SrCuSi3 (I4mm), neutral Si vacancy (4-fold site), 25-atom cell by PBEsol → DOS near EF (about ±0.4 eV) 0.283 states/eV per atom
LaTi2Ir2 (I4/mmm, tetragonal) by HISS → DOS near EF (about ±0.4 eV) 0.758 states/eV per atom
Sr2Pt4CuAl3 (P-4m2, tetragonal), neutral point defect V_Al (4-fold site), 30 atoms/cell by WC → DOS near EF (about ±0.4 eV) 0.404 states/eV per atom
PbRuO3 (P6_3mc, hexagonal) by SG4 → DOS near EF (about ±0.4 eV) 0.574 states/eV per atom
TaPd14Cu (P4/mmm) by PBEsol → DOS near EF (about ±0.4 eV) 1.041 states/eV per atom
LaYAgAl (F-43m, cubic), neutral point defect V_La, 32 atoms/cell by optB88-vdW → DOS near EF (about ±0.4 eV) 0.926 states/eV per atom
Hf4O (Pm-3m, cubic), neutral point defect O_i, 40 atoms/cell by HSE06 → DOS near EF (about ±0.4 eV) 0.460 states/eV per atom
Li3LaNb4O12 (Im-3, cubic), point defect Zn_Li, 1/6 substitution by HSE06 → DOS near EF (about ±0.4 eV) 0.190 states/eV per atom